Simulation summary

| formula | space group | system | functional | remark | result |
|---|---|---|---|---|---|
| Ag2SnTeS2 | Cmc21 | holes | r2SCAN+SOC | The undoped crystal's own electrons and holes change the coefficient by 10 μV/K or more up to 10¹⁸ per cm³ at 600 K and up to 10¹⁹ at 900 K, and the second set's often at heavier doping and lower temperature too. Those values, of which some even have their sign reversed, hang on the gap, and on giving electrons and holes the same relaxation time. r2SCAN usually makes a gap too narrow. HSE06 gives these bands a gap of 1.06 eV | highest power factor over relaxation time (with a coefficient of at least 100 microvolt per K, 300 K) 11 ×10¹⁰ W/(m K² s) |
| hexagonal Ti3Mg2O8 | P6_3mc | p-type transport | HSE06+SOC | - | highest power factor over relaxation time (300 K) 26 ×10¹⁰ W/(m K² s); highest power factor over relaxation time (600 K) 29 ×10¹⁰ W/(m K² s); highest power factor over relaxation time (900 K) 29 ×10¹⁰ W/(m K² s) |
| Al4TiO8 | C2/m | holes | HSE06+SOC | The holes are so heavy that they may hop rather than move in bands, which the calculation assumes | highest power factor over relaxation time (300 K) 11 ×10¹⁰ W/(m K² s); highest power factor over relaxation time (600 K) 19 ×10¹⁰ W/(m K² s); highest power factor over relaxation time (900 K) 26 ×10¹⁰ W/(m K² s) |
| K2LiBO3 | C2 | holes | r2SCAN+SOC | The holes are so heavy that they may hop rather than move in bands, which the calculation assumes | highest power factor over relaxation time (300 K) 9.5 ×10¹⁰ W/(m K² s); highest power factor over relaxation time (600 K) 8.4 ×10¹⁰ W/(m K² s); highest power factor over relaxation time (900 K) 7.6 ×10¹⁰ W/(m K² s) |
| orthorhombic ordered HgSe0.75S0.25 | Pmn2_1 | electrons as charge carriers | r2SCAN+SOC | The undoped crystal's own electrons and holes change the coefficient by 10 μV/K or more up to 10¹⁸ per cm³ at 300 K, up to 10¹⁹ at 600 K and up to 10¹⁹ at 900 K, and the second set's often at heavier doping and lower temperature too. Those values hang on the gap, and on giving electrons and holes the same relaxation time. r2SCAN usually makes a gap too narrow. HSE06 gives these bands a gap of 0.01 eV | highest power factor over relaxation time (300 K) 0.98 ×10¹⁰ W/(m K² s); highest power factor over relaxation time (600 K) 2.5 ×10¹⁰ W/(m K² s); highest power factor over relaxation time (900 K) 4.7 ×10¹⁰ W/(m K² s) |
| triclinic SnTiCa2Si2O10 | P-1 | p-type transport | r2SCAN+SOC | - | highest power factor over relaxation time (300 K) 15 ×10¹⁰ W/(m K² s); highest power factor over relaxation time (600 K) 19 ×10¹⁰ W/(m K² s); highest power factor over relaxation time (900 K) 20 ×10¹⁰ W/(m K² s) |
| tetragonal MgAg2SiTe4 | I-42m | p-type transport | HSE06+SOC | - | highest power factor over relaxation time (300 K) 8.8 ×10¹⁰ W/(m K² s); highest power factor over relaxation time (600 K) 27 ×10¹⁰ W/(m K² s); highest power factor over relaxation time (900 K) 46 ×10¹⁰ W/(m K² s) |
| orthorhombic SiP2 | Pbam | electrons as charge carriers | r2SCAN+SOC | - | highest power factor over relaxation time (with a coefficient of at least 100 microvolt per K, 300 K) 25 ×10¹⁰ W/(m K² s) |
| ZnSc2Se4 | Fd-3m | electrons | HSE06+SOC | - | highest power factor over relaxation time (300 K) 1.9 ×10¹⁰ W/(m K² s); highest power factor over relaxation time (600 K) 5.3 ×10¹⁰ W/(m K² s); highest power factor over relaxation time (900 K) 9.5 ×10¹⁰ W/(m K² s) |
| HoAl3(BO3)4 | R32 | electrons | HSE | - | highest power factor over relaxation time (300 K) 13 ×10¹⁰ W/(m K² s); highest power factor over relaxation time (600 K) 20 ×10¹⁰ W/(m K² s); highest power factor over relaxation time (900 K) 20 ×10¹⁰ W/(m K² s) |
| orthorhombic PdLi2O2 | Immm | electrons as charge carriers | HSE06+SOC | - | highest power factor over relaxation time (300 K) 12 ×10¹⁰ W/(m K² s); highest power factor over relaxation time (600 K) 33 ×10¹⁰ W/(m K² s); highest power factor over relaxation time (900 K) 56 ×10¹⁰ W/(m K² s) |
| rhombohedral Al3NaCs2F12 | R-3m | electrons as charge carriers | r2SCAN+SOC | - | highest power factor over relaxation time (300 K) 2.9 ×10¹⁰ W/(m K² s); highest power factor over relaxation time (600 K) 8.2 ×10¹⁰ W/(m K² s); highest power factor over relaxation time (900 K) 15 ×10¹⁰ W/(m K² s) |
| CaC2 | I4/mmm | holes | HSE06+SOC | - | highest power factor over relaxation time (300 K) 8.4 ×10¹⁰ W/(m K² s); highest power factor over relaxation time (600 K) 22 ×10¹⁰ W/(m K² s); highest power factor over relaxation time (900 K) 38 ×10¹⁰ W/(m K² s) |
| monoclinic NbLi5O5 | C2/c | electrons as charge carriers | HSE06+SOC | - | highest power factor over relaxation time (300 K) 3.4 ×10¹⁰ W/(m K² s); highest power factor over relaxation time (600 K) 8.6 ×10¹⁰ W/(m K² s); highest power factor over relaxation time (900 K) 14 ×10¹⁰ W/(m K² s) |
| CaAl2Te4 | P4/nbm | electrons | r2SCAN+SOC | - | highest power factor over relaxation time (300 K) 4.1 ×10¹⁰ W/(m K² s); highest power factor over relaxation time (600 K) 13 ×10¹⁰ W/(m K² s); highest power factor over relaxation time (900 K) 24 ×10¹⁰ W/(m K² s) |
| cubic PtTiSi | F-43m | electrons as charge carriers | r2SCAN+SOC | The undoped crystal's own electrons and holes change the coefficient by 10 μV/K or more up to 10¹⁸ per cm³ at 900 K, and the second set's often at heavier doping and lower temperature too. Those values hang on the gap, and on giving electrons and holes the same relaxation time. HSE06 gives these bands a gap of 1.55 eV | highest power factor over relaxation time (300 K) 10 ×10¹⁰ W/(m K² s); highest power factor over relaxation time (600 K) 27 ×10¹⁰ W/(m K² s); highest power factor over relaxation time (900 K) 50 ×10¹⁰ W/(m K² s) |